Simulation summary

| crystal | space group | system | functional | remark | ¹⁴N isotropic hyperfine coupling constant [MHz] | nitrogen-14 anisotropic hyperfine parameter (A∥ − a)/2 [MHz] |
|---|---|---|---|---|---|---|
| wurtzite AlN | P63mc | Ca on Al's site next to Li on Al's site, charge 0, spin 1/2, about C1 symmetry, nucleus: N with 1 N at 1.39 Å, 2 Al at 1.95 to 1.96 Å and 1 Li at 1.96 Å, 1.39 Å from the atom with the most spin | r²SCAN on HSE06 geometries | in a test radical the isotropic part was over 25% off the all-electron value | 24.3 | 20.9 |